Computed values

Task: estimate the r2SCAN+rVV10 shifted to the HSE06 gap result for SrTmInBr6 in P-31c, trigonal (remark: 4f levels left out).
Answer: threshold energy for direct absorption of 1 per micrometer 4.15 eV, calculated optical absorption onset relative to E_g 0.23 eV, threshold energy for direct absorption of 10 per micrometer 4.37 eV, α_direct at λ = 589 nm 0.00 per μm and ideal PCE at 0.5 μm absorber thickness (direct transitions only) 0.0 %

Q: What does r2SCAN+rVV10 give for TaNi2Se2S in P21/m, monoclinic?
A: The density of states at the Fermi energy is 0.61 per eV per atom.

Task: estimate the r2SCAN result for Ba2LaMg in P4mm, tetragonal.
Answer: width of the energy range where the principal components of Re ε differ in sign 0.00 eV and average interband contribution to Im(ε) in the 800–2500 nm range 34

Task: estimate the r2SCAN + spin-orbit coupling result for InPO4 in Pnma.
Answer: magnitude of the valence-band spin splitting 0.00 meV, valence-band spin-splitting coefficient α 0.00 eV Å, conduction-band spin splitting 0.00 meV and spin-splitting strength α in the conduction band 0.00 eV Å

Q: What does r2SCAN give for BaMg2PtSi in I4mm, tetragonal?
A: The total DOS at the Fermi energy calculated with SOC is 0.38 per eV per atom.

Q: What does r2SCAN give for BaYGa3O7 in Cmm2, orthorhombic?
A: The average net Bader charge per Ba atom is 1.63 e, the average net Bader charge per Y atom is 2.30 e, the average net Bader charge per Ga atom is 1.89 e and the average net Bader charge per O atom is -1.37 e.

Q: What does r2SCAN+rVV10 give for SrAuSb in P63/mmc?
A: The heat of formation is -1.00 eV atom⁻¹.

Q: What does r2SCAN+U shifted to the HSE06 gap give for CoFe2V3(PO4)6 in P1?
A: The static refractive index n(0) is 2.00, the high-frequency dielectric constant is 4.01, the n(589 nm) is 2.16, the optical anisotropy Δn in the long-wavelength limit is 0.035, the birefringence value (Δn) at λ = 589 nm is 0.187 and the threshold energy for direct absorption of 1 per micrometer is 1.31 eV.

Q: What does r2SCAN give for hafnium phosphide in R3m, rhombohedral?
A: The density of states at the Fermi energy is 0.16 per eV per atom.

Q: What does r2SCAN give for Sc2Hf3ZrN6 in C2/m, monoclinic?
A: The calculated energy gap including spin-orbit interaction is 0.00 eV.

Task: estimate the r2SCAN+rVV10 result for La4SBr5 in C2/m, monoclinic.
Answer: Br 4p orbital occupancy per atom 5.3 and barycentre of the filled part of the Br 4p band referenced to the Fermi energy -5.46 eV

Task: estimate the HSE06 result for PbMnInCl5 in C2/c, monoclinic.
Answer: largest unsigned sphere-projected magnetic moment among manganese sites 4.35 μ_B

Q: What does r2SCAN+rVV10 give for Ba2Au5Bi3 in Ibam, orthorhombic?
A: The average volume per atom is 27.2 A^3/atom.

Task: estimate the r2SCAN result for Sc2ZrCu4Si4 in Immm, orthorhombic.
Answer: K_0 138 GPa

Q: What does r2SCAN+rVV10 give for C22H24O16Pr2 in P-1, triclinic?
A: The electron effective mass parallel to the layers is 8.5 m0, the n-type DOS effective mass is 8.6 m0, the CB effective density of states at 300 K is 6.3e+20 cm^-3, the energy separation to the next conduction band is 0.15 eV, the hole mass is 7.9 m0 and the effective hole mass in the layer plane is 5.4 m0.

Task: estimate the r2SCAN+rVV10 result for C15H9NO4 in P-1, triclinic.
Answer: energy above the convex hull 369 meV/atom, E_coh 5.37 eV atom⁻¹ and mass density 1.59 g/cm3

Task: estimate the HSE06 result for BaNp(PO4)2 in C2/c, monoclinic.
Answer: calculated bandgap 3.85 eV

Q: What does r2SCAN+rVV10 give for C10H8Cl2I2N2Pt in C2/c, monoclinic?
A: The heat of formation is -0.06 eV atom⁻¹.

Q: What does r2SCAN give for Y3MgPd2 in P4/mmm, tetragonal?
A: The Y 4d orbital occupancy per atom is 2.1, the barycentre of the filled part of the Y 4d band referenced to the Fermi energy is -1.98 eV, the Pd 4d orbital occupancy per atom is 9.3 and the barycentre of the filled part of the Pd 4d band referenced to the Fermi energy is -3.44 eV.

Q: What does r2SCAN give for SrSc4Ag5 in P4/mmm, tetragonal?
A: The strontium electric field gradient (V_zz) is -8.13 ×10²¹ V/m², the η of the EFG at Sr is 0.00, the Sr NQCC (absolute value) is 60.0 MHz and the highest Sr NQR frequency is 9.99 MHz.

Q: What does r2SCAN give for DyPdGe in Imm2, orthorhombic?
A: The Dy 5d orbital occupancy per atom is 2.1, the barycentre of the filled part of the Dy 5d band referenced to the Fermi energy is -2.70 eV, the Pd 4d orbital occupancy per atom is 9.2, the barycentre of the filled part of the Pd 4d band referenced to the Fermi energy is -3.55 eV, the Ge 4s orbital occupancy per atom is 1.4 and the barycentre of the filled part of the Ge 4s band referenced to the Fermi energy is -8.92 eV.

Task: estimate the r2SCAN result for YScCSe in P-6m2, hexagonal.
Answer: ε_2 at 3 eV excluding the intraband (Drude) term 5.9 and ε_2 at 5 eV excluding the intraband (Drude) term 8.4

Task: estimate the r2SCAN result for Hf4ZrPd in P4/mmm, tetragonal.
Answer: C_abs/V of a small sphere in water (400–700 nm) 17 μm²/μm³ and C_abs/V of a small sphere in water (700–1350 nm) 4.6 μm²/μm³

Task: estimate the r2SCAN result for LaNdCu2O2S2 in P4mm, tetragonal.
Answer: average volume per atom 16.6 A^3/atom

Task: estimate the r2SCAN result for monoclinic praseodymium titanate.
Answer: heat of formation -3.57 eV atom⁻¹

Task: estimate the r2SCAN+U result for Cu2FeSbO6 in P1, triclinic.
Answer: bandgap pressure coefficient α_P -10.9 meV/GPa, calculated dE_g/d ln V 1.89 eV, calculated change in the smallest direct energy gap per unit volumetric strain 1.67 eV, relative change in magnetic moment per unit volumetric strain, (dM/M)/(dV/V) 0.07 and bulk modulus (K) 173 GPa

Task: estimate the r2SCAN result for Li3Ca2IrO6 in C2/m.
Answer: effective mass of electrons 8.40 m0

Q: What does r2SCAN+rVV10 give for SbTe2 in Cmce, orthorhombic?
A: The ε_2 at 3 eV excluding the intraband (Drude) term is 18 and the ε_2 at 5 eV excluding the intraband (Drude) term is 3.9.

Q: What does r2SCAN give for FeRu4Ir4 in I4/mmm, tetragonal?
A: The saturation magnetic polarisation J_s is 0.18 T and the Fermi-level spin polarization is -18 %.

Q: What does r2SCAN+U give for K3FeO3 in C2/m, monoclinic?
A: The n-type DOS effective mass is 0.88 m0, the CB effective density of states at 300 K is 2.1e+19 cm^-3, the energy offset of the next same-spin conduction band is 0.51 eV, the hole mass is 11 m0, the density-of-states mass m_d* for holes is 8.8 m0 and the valence-band effective DOS at 300 K is 6.5e+20 cm^-3.

Q: What does HSE06 give for Li2CaMgCl6 in R3, rhombohedral?
A: The calculated bandgap is 7.08 eV.

Q: What does HSE06 give for Tl2ZnNiF6 in P4/mmm?
A: The calculated direct gap E_g^dir is 4.70 eV and the calculated energy gap including spin-orbit interaction is 4.44 eV.